First-principles data

Crystal  Symmetry  Case  Method  Remark  Workfunction [eV]
CoPtSe$_{4}$  -  neutral antisite Se on the Co sublattice in a sheet, 36-atom cell  DFT-r2SCAN  -  5.63
BaZn2Sb2  -  (100) film, about 13 Å thick (on the ordered crystal's own axes), with Cu for the outermost Zn  DFT-r2SCAN  -  3.93
(100) TiNb$_{2}$Mo$_{3}$ surface  Cmm2  9.5 Å film  DFT-HSE06  -  3.65
(11$\bar{2}$0) HfZrN surface  P3m1  4.8 Å film  DFT-r2SCAN  -  3.21
PtTa$_{2}$S$_{6}$  C2/m  free-standing 2D crystal, 2 layers  SCAN+rVV10  -  5.68
(101) Sr$_{8}$Ag surface  I4/mmm  8.4 Å film  DFT-HSE06  -  2.50
(001) Sn$_{2}$HgBi$_{2}$ surface  P$\bar{1}$  11.5 Å film  DFT-PBEsol  -  4.08
Ti2GaN  P63/mmc  (10-10) surface, 12.9 Å film  DFT-r2SCAN  -  3.92
(110) YNb$_{2}$Ru$_{3}$ surface  P4/mmm  6.7 Å film  DFT-HSE06  -  4.11
(100) BaAu$_{2}$SnSb surface  I$\bar{4}$m2  7.1 Å film  r2SCAN+D3(BJ)-ATM  -  3.92
Fe2Co2Ge  -  (0001) film, about 12 Å thick (on the ordered crystal's own axes), with Ru for the outermost Fe  GAM  -  3.90
(11$\bar{2}$0) RuRhCoAl surface  P3m1  6.8 Å film  HISS  doubtful  4.26